delafossite YCuO2 (space group R-3m), interstitial Ni / r2SCAN (remark: with one Cu atom pushed out of its site) / relaxation volume Ω$_{rel}$ of an interstitial nickel atom 0.9 Å^3